{"compound": "SrMgAg5", "space_group": "I-4m2", "system": "-0.5% biaxial strain in the (001) plane", "method": "HSE", "theoretical bandgap energy [eV]": 0.00}
{"compound": "Al2GaScN4", "space_group": "Pm", "system": "ordered Pm structure with 46% unlike-atom pairs", "method": "DD-r2SCANH", "theoretical bandgap energy [eV]": 5.19}
{"compound": "Ru2PuSi2", "space_group": "Fmmm", "system": "under biaxial strain of +3.6% in the (001) plane", "method": "PBEsol+SOC", "remark": "not the ground state", "theoretical bandgap energy [eV]": 0.00}
{"compound": "carbon dioxide", "space_group": "Pbcn", "method": "B1WC", "theoretical bandgap energy [eV]": 8.31}